First-principles data

formula	symmetry	system	theory	remark	total magnetic moment per atom [μB per atom]	measured
LaFeO3	R-3c, #167	spin-parallel state	GGA-PBEsol	-	0.59	LaFeO3 (orthorhombic perovskite, Pnma): saturation moment per atom = 0.0088 μB (single crystal, in a saturating field, weak ferromagnetic moment of canted antiferromagnet)
Fe3Rh	Fm-3m, #225	-	HSE	-	2.44	Fe0.75Rh0.25 (alloy): saturation moment per atom = 2.39 μB (0 K)
Mn3Fe2Pt	P3m1, #156	-	OFR2	not the ground state	2.78	-
CrAuSe4	P2/m	spins 120° spiral	GGA-PBEsol	-	0.00	-
HfCrCN	P3m1, #156	-	vdW-DF-C09	not the ground state	0.27	-
NiSb2O6	Cmmm, #65	-	r²SCAN	-	0.22	-
MnCo2Pt8	C2/m	-1% biaxial strain in the (100) plane	GGA-PBEsol	-	0.84	-
CoNi4	I4/m, #87	+3% [110]/[001] shear strain	r²SCAN	-	0.95	-